* Pd on Te's site in free-standing monolayer 2H-MoTe2: HSE (remark: such sites, shapes and spins missed their lab check) shortest Pd–Mo interatomic distance at charge -1 2.66 Å, Pd Bader charge, charge state -1 -0.41 e, shortest Pd–Mo interatomic distance at charge -2 2.65 Å, Pd Bader charge, charge state -2 -0.45 e